According to SOGGA, NaLu$_{2}$NbO$_{6}$ (R3) (remark: doubtful) has a directional harmonic mean hole mass ⟨1/m$_{h}$*⟩⁻¹ of 5.021 m_e.

At the SOGGA level, SrAuGe$_{3}$ (I4mm) (using the SrAuSn$_{3}$ cell parameters) shows a DOS near E$_{F}$ (about ±0.2 eV) of 0.409 states/eV per atom.